DFT results

| crystal | system | functional | remark | result |
|---|---|---|---|---|
| OH-covered wurtzite CoO(0001) (5.7 bridging OH/nm²) as a model for the native oxide on Co | reaction O-H* + Ru(tmm)(CO)3 → O-Ru(CO)3(tmm·H)* (Ru(tmm)(CO)3 = tricarbonyl(trimethylenemethane)ruthenium) at a full inhibitor layer of 3-hexyne (bound by hexyne + H* → C6H11*; 2.8 per nm²), 1.40 nm² cell, gas at 10 Pa | transition-state theory on optB88-vdW//r2SCAN+rVV10 | not checked against measurements; from a constrained structure, not a true saddle; the final products' energy is unknown; this method nearly closes the oxide's gap; with estimated vibrations | log10(r_net / s⁻¹) per site at 150 °C, competing reactions neglected -38.2; log10(r_net / s⁻¹) per site at 250 °C, competing reactions neglected -31.0; log10(r_net / s⁻¹) per site at 350 °C, competing reactions neglected -26.1 |
| pristine Ru(0001) | reaction [C4H10O3Si]H* + Hf(NMe2)4 → [C4H10O3Si]Hf(NMe2)3* + HNMe2 (Hf(NMe2)4 = tetrakis(dimethylamido)hafnium) at a full inhibitor layer of butyltrihydroxysilane (bound by Si(nBu)(OH)3 → SiC4H11O3* + ½ H2; 5.1 per nm²), less one molecule per cell,, 1.57 nm² cell, gas at 10 Pa | transition-state theory on rev-vdW-DF2//r2SCAN+rVV10 | not checked against measurements; a product has no bond to the surface, and might desorb; the reference layer relaxed to a lower form; with estimated vibrations | log10 of the rate constant of the reverse reaction in s⁻¹ at 250 °C 4.9 |
| amorphous Si3N4 with surface densities of 4.3 NH2 and 4.3 NH per nm² | reaction [C8H17O3P]H* + Ru(EtCp)2 → [C8H17O3P]Ru(EtCp)* + EtCpH (Ru(EtCp)2 = bis(ethylcyclopentadienyl)ruthenium) at a full inhibitor layer of octylphosphonic acid (bound by OctPO3H2 + NH2* → PC8H18O3* + NH3; 4.3 per nm²), 1.16 nm² cell | HSE06-D3(BJ)//r2SCAN+rVV10 | not checked against measurements; from a constrained structure, not a true saddle; its edge-sharing tetrahedra may be unusually reactive; one patch of a glass that a learned potential made; the slab has a lower form | ETS relative to the separated reactants 7.54 eV; activation barrier relative to the adsorbed state 8.14 eV |
| Si(100)-(2×1), with one H on each dimer atom, carrying the product of MoOF4 → MoOF4* (with new covalent bonds, with further changes of bonds) | reaction MoF4(μ-O)* + H2 → MoHF3(μ-O)* + HF, 1.18 nm² cell, gas at 10 Pa | transition-state theory on r2SCAN+rVV10 | not checked against measurements; a higher saddle may lie on the way; other bonds change too; the precursor's own reaction is doubtful; the saddle may be that of another motion | kB T² d ln k/dT for the reaction from the adsorbed state at 250 °C 0.85 eV; log10 of the prefactor of the reaction from the adsorbed state in s⁻¹ at 250 °C 13.7; log10 of the surface reaction rate constant relative to the adsorbed state, k in s⁻¹, T = 250 °C 5.5; log10 of the rate constant of the reverse reaction in s⁻¹ at 250 °C 11.5; log10 of the reactive uptake coefficient at 250 °C -8.2 |
| amorphous HfO2 film surface with an areal OH density of 6.7/nm² | trichloro(cyclopentadienyl)hafnium adsorbed on a full inhibitor layer of aniline (bound by aniline + OH* → C6H6N* + H2O; 4.2 per nm²), less one molecule per cell,, 1.19 nm² cell | transition-state theory on r2SCAN+rVV10 | not checked against measurements; one patch of a glass that a learned potential made; with estimated vibrations | Arrhenius activation energy of molecular desorption at 250 °C 0.67 eV; log10 of the attempt frequency for molecular desorption in s⁻¹ at 250 °C 17.8; log10 of the rate constant for non-dissociative desorption in s⁻¹ at 150 °C 9.7; log10 of the rate constant for non-dissociative desorption in s⁻¹ at 250 °C 11.3; log10 of the rate constant for non-dissociative desorption in s⁻¹ at 350 °C 12.3 |
| bare Co(0001) | reaction [C2H3O2]* + HfCl4 → Cl* + [C2H3O2]HfCl3* at a full inhibitor layer of acetic acid (bound by AcOH → C2H3O2* + ½ H2; 6.8 per nm²), 1.47 nm² cell, gas at 10 Pa | transition-state theory on rev-vdW-DF2//r2SCAN+rVV10 | not checked against measurements; from a constrained structure, not a true saddle; the top may be a constrained point on the way into the layer; with estimated vibrations | log10 of the rate constant of the reverse reaction in s⁻¹ at 250 °C 6.2; base-10 logarithm of the per-site forward rate in s⁻¹ at 250 °C, assuming no reverse reaction 3.3 |
| AlN(0001), with NH2 on three in four of the top Al atoms and NH3 on the rest, carrying the product of N-H* + Ru(dmpd)2 → N-Ru(dmpd)* + Hdmpd | H2 adsorbed, 1.00 nm² cell | r2SCAN+rVV10 | the polar slab has an unscreened field; the precursor's own reaction is doubtful; the reference surface relaxed to a lower form | change in the cell's dipole moment on adsorption (positive if its positive end points outward) 0.00 e Å; ZPVE contribution to the adsorption energy 0.03 eV; ΔS_ads (harmonic, 250 °C, 1 bar) -53 J/(mol K) |
| clean TiN (100) facet | tricarbonyl(cycloheptatriene)molybdenum adsorbed on a full inhibitor layer of trimethoxy(propyl)silane (bound by Si(nPr)(OMe)3 → SiC5H13O2* + CH3O*; 1.7 per nm²), 1.78 nm² cell | r2SCAN+rVV10 | - | shortest O–Ti distance between the molecule and the surface (O in the molecule, Ti in the surface) 2.15 Å; z(Mo, precursor) − z(top heavy atom, undisturbed layer) 0.2 Å; net Bader charge of the adsorbed molecule -1.14 e |
| pristine NiSi(010) in the Pnma setting, where b is the smallest lattice parameter | bis(ethylcyclopentadienyl)ruthenium adsorbed on a full inhibitor layer of (dimethylamino)trimethylsilane (bound by SiMe3(NMe2) → SiC5H14N* + ½ H2; 0.9 per nm²), 1.13 nm² cell, gas at 10 Pa | transition-state theory on rev-vdW-DF2//r2SCAN+rVV10 | not checked against measurements; the slab has a lower form; with estimated vibrations | lg θeq for molecular adsorption at 250 °C, with no reactions considered -4.7 |
| wurtzite ZnO(0001) surface hydroxylated with 5.6 OH/nm² at bridging sites | reaction O-[C3H9Si]* + Ru(EtCp)2 → O-Ru(EtCp)* + [C3H9Si]EtCp (Ru(EtCp)2 = bis(ethylcyclopentadienyl)ruthenium) at a full inhibitor layer of (dimethylamino)trimethylsilane (bound by SiMe3(NMe2) + H* → SiC3H9* + C2H7N; 2.8 per nm²), less one molecule per cell,, 1.44 nm² cell, gas at 10 Pa | transition-state theory on HSE06-D3(BJ)//r2SCAN+rVV10 | not checked against measurements; from a constrained structure, not a true saddle; the final products' energy is unknown; the polar slab has an unscreened field; with estimated vibrations | log10(r_net / s⁻¹) per site at 150 °C, competing reactions neglected -52.8; log10(r_net / s⁻¹) per site at 250 °C, competing reactions neglected -42.9; log10(r_net / s⁻¹) per site at 350 °C, competing reactions neglected -36.3 |
| Cu(100) bearing 0.5 ML of fourfold-hollow Cl in a centred (2×2) arrangement | reaction Cl* + MoO2Cl2 → MoO2Cl3* (bound by one of its O in the place of that Cl), 1.01 nm² cell, gas at 10 Pa | transition-state theory on rev-vdW-DF2//r2SCAN+rVV10 | this method missed its lab check on sticking probabilities; a higher saddle may lie on the way; the saddle may be that of another motion; with estimated vibrations | log10 of the surface reaction rate constant relative to the adsorbed state, k in s⁻¹, T = 250 °C 3.3 |
| Ge(100)-(2×1) with two H per dimer, one on each dimer atom | RuO4 adsorbed, 1.28 nm² cell | HSE06-D3(BJ)//r2SCAN+rVV10 | not checked against measurements; an electron probably moves on adsorption; its electronic state is in doubt | molecular adsorption energy (negative if bound) -0.54 eV |
| amorphous SiO2 with 4.1 OH per nm², carrying the product of O-H* + Ru(acac)2(CO)2 → O-Ru(acac)(CO)2* + Hacac | reaction Ru(acac)(CO)2* + H2 → RuH(CO)2* + Hacac, 1.45 nm² cell | optB88-vdW//r2SCAN+rVV10 | not checked against measurements; one patch of a glass that a learned potential made; the precursor's own reaction is doubtful; the slab has a lower form | activation barrier relative to the adsorbed state 0.87 eV; ETS relative to the separated reactants 0.21 eV; energy of the adsorbed products relative to the separated reactants -0.81 eV; reaction energy including product desorption, relative to the separated reactants 0.94 eV; energy of the separated products relative to the separated reactants, with surface annealing 0.79 eV; product desorption energy 1.74 eV |
| pristine W(110) | reaction [C6H6N]* + HfCp2Cl2 → Cl* + [C6H6N]Hf(C5H5)2Cl* (HfCp2Cl2 = dichlorobis(cyclopentadienyl)hafnium) at a full inhibitor layer of aniline (bound by aniline → C6H6N* + ½ H2; 2.7 per nm²), less one molecule per cell,, 1.48 nm² cell | optB88-vdW//r2SCAN+rVV10 | not checked against measurements; from a constrained structure, not a true saddle | ETS relative to the separated reactants 0.20 eV; activation barrier relative to the adsorbed state 1.34 eV |
| bare Mo(110) | reaction [C8H17O3P]H* + MoCl5 → [C8H17O3P]MoCl4* + HCl at a full inhibitor layer of octylphosphonic acid (bound by OctPO3H2 → PC8H18O3* + ½ H2; 5.9 per nm²), less one molecule per cell,, 1.54 nm² cell, gas at 10 Pa | transition-state theory on r2SCAN+rVV10 | not checked against measurements; a higher saddle may lie on the way; each molecule is taken to wait as the bound ion; from a constrained structure, not a true saddle; the reference layer relaxed to a lower form; with estimated vibrations | log10 of the reactive uptake coefficient at 400 °C -2.4 |
| Cu2O(100) with 5.6 bridging OH per nm² (a model of copper's native oxide), carrying the product of O-H* + WCl5 → O-WCl4* + HCl | H2 adsorbed, 1.43 nm² cell, gas at 10 Pa | transition-state theory on r2SCAN+rVV10 | not checked against measurements | lg θeq for molecular adsorption at 250 °C, with no reactions considered -9.3 |
| Si0.5Ge0.5(100)(2×1) at 1 ML H coverage (one H on each dimer atom) | reaction MoF6 → MoF5* + F* (opening one of the surface's Si-Ge bonds), 1.22 nm² cell | r2SCAN+rVV10 | not checked against measurements; one random arrangement of the alloy | energy of the adsorbed products relative to the separated reactants -0.55 eV |
| hydroxylated monoclinic ZrO2(-111), with 4.5 bridging OH per nm², carrying the product of O-H* + RuCpEt(CO)2 → O-RuEt(CO)2* + CpH | H2 adsorbed, 1.33 nm² cell | transition-state theory on rev-vdW-DF2//r2SCAN+rVV10 | not checked against measurements; the reference surface relaxed to a lower form | log10 of the rate constant for non-dissociative desorption in s⁻¹ at 150 °C 12.7; log10 of the rate constant for non-dissociative desorption in s⁻¹ at 250 °C 12.7; log10 of the rate constant for non-dissociative desorption in s⁻¹ at 350 °C 12.7; log10 of the rate constant for non-dissociative desorption in s⁻¹ at 450 °C 12.6 |
| amorphous Si2N2O surface terminated with 1.7 NH2, 3.4 OH and 3.4 NH groups per nm² | reaction O-H* + Hf(NMe2)4 → O-Hf(NMe2)3* + HNMe2 (Hf(NMe2)4 = tetrakis(dimethylamido)hafnium) at a full inhibitor layer of (dimethylamino)trimethylsilane (bound by SiMe3(NMe2) + H* → SiC3H9* + C2H7N; 2.5 per nm²), 1.18 nm² cell, gas at 10 Pa | transition-state theory on r2SCAN+rVV10 | not checked against measurements; from a constrained structure, not a true saddle; its edge-sharing tetrahedra may be unusually reactive; one patch of a glass that a learned potential made; the slab has a lower form; with estimated vibrations | log10 of the prefactor of the reaction from the adsorbed state in s⁻¹ at 250 °C 6.0; log10 of the surface reaction rate constant relative to the adsorbed state, k in s⁻¹, T = 250 °C -33.0 |
| pristine Ir(111) | (cyclopentadienyl)tris(dimethylamido)hafnium adsorbed, 1.02 nm² cell | transition-state theory on rev-vdW-DF2//r2SCAN+rVV10 | this method missed its lab check on desorption; crowded by its periodic images; the adsorbed molecule has a nearly broken bond | Arrhenius activation energy of molecular desorption at 250 °C 3.11 eV; log10 of the rate constant for non-dissociative desorption in s⁻¹ at 150 °C -14.6; log10 of the rate constant for non-dissociative desorption in s⁻¹ at 250 °C -7.4; log10 of the rate constant for non-dissociative desorption in s⁻¹ at 350 °C -2.6; log10 of the rate constant for non-dissociative desorption in s⁻¹ at 450 °C 0.8 |
| clean TiC (100) facet | reaction MoOCl4 → MoOCl3* + Cl*, 1.21 nm² cell | r2SCAN+rVV10 | - | Mo–Cl separation at the saddle point for the bond that breaks 3.62 Å; lower bound on the magnitude of the imaginary vibrational frequency at the transition state 55 cm-1; zero-point energy correction to the transition-state energy relative to the separated reactants 0.02 eV |
| amorphous Al2O3 with 7.2 OH per nm² | reaction [C6H5O3P]H* + MoCl5 → [C6H5O3P]MoCl4* + HCl at a full inhibitor layer of phenylphosphonic acid (bound by PhPO3H2 + OH* → PC6H6O3* + H2O; 3.6 per nm²), less one molecule per cell,, 1.11 nm² cell, gas at 10 Pa | transition-state theory on HSE06-D3(BJ)//r2SCAN+rVV10 | not checked against measurements; an unconfirmed saddle; one patch of a glass that a learned potential made; the reference layer relaxed to a lower form; the slab has a lower form; with estimated vibrations | log10(r_net / s⁻¹) per site at 250 °C, competing reactions neglected -11.5; log10(r_net / s⁻¹) per site at 400 °C, competing reactions neglected -9.4; log10(r_net / s⁻¹) per site at 550 °C, competing reactions neglected -8.1 |
| disordered RuO2 on Ru(0001) with an OH density of 3.8 nm⁻² (ruthenium native-oxide model) | reaction O-H* + Hf(NEtMe)4 → O-Hf(NEtMe)3* + HNEtMe (Hf(NEtMe)4 = tetrakis(ethylmethylamido)hafnium), 1.57 nm² cell | RPBE//r2SCAN+rVV10 | not checked against measurements; its electronic state is in doubt; one patch of a glass that a learned potential made | energy of the adsorbed products relative to the separated reactants 0.22 eV; reaction energy including product desorption, relative to the separated reactants 0.13 eV; energy of the separated products relative to the separated reactants, with surface annealing 0.25 eV; product desorption energy -0.09 eV |
| La2O3(0001) (hexagonal, hydroxylated, 10.0 OH/nm²) | reaction O-H* + Ru(EtCp)2 → O-Ru(EtCp)* + EtCpH (Ru(EtCp)2 = bis(ethylcyclopentadienyl)ruthenium) at a full inhibitor layer of butanethiol (bound by BuSH + OH* → C4H9S* + H2O; 5.8 per nm²), 1.20 nm² cell | rev-vdW-DF2//r2SCAN+rVV10 | not checked against measurements; from a constrained structure, not a true saddle; the slab has a lower form; the surface has many forms, and lower ones may exist | ETS relative to the separated reactants 12.27 eV; change in transition-state energy due to the inhibitor (inhibited − uninhibited, most favorable site on each) 10.82 eV |